Compound; System; Theory; Remark; QCC C_Q for Zn-67 [MHz]; η_Q
InGaZnO4 (amorphous, low density, 5.24 g/cm³); "Zn atom (bonded to 3 O; to 4 O without the defect; 2.29 Å from the defect) at an O vacancy (charge 0; the missing O was bonded to 1 In and 3 Zn; nearest metals Zn at 1.8 Å, In at 1.9 Å, Zn at 2.3 Å and Zn at 2.7 Å)"; DFT-r2SCAN; "such values missed their lab check; a learned potential made the glass"; 49.5; 0.18